Computed values

| formula | space group | system | theory | remark | harmonic mean of the directional hole effective masses [m₀] |
|---|---|---|---|---|---|
| Pb3HfZr2O9 | P3m1 | +1.5% biaxial strain in the (0001) plane | LAK | doubtful | 1.835 |
| Al4AsSb2P | Pm | - | DFT (PBEsol) | - | 0.209 |
| PbSn3O4 | Cm | at 2 GPa | DFT-LDA | - | 0.930 |
| In4Ga3BN8 | Pm | - | DFT (PBE) | - | 0.149 |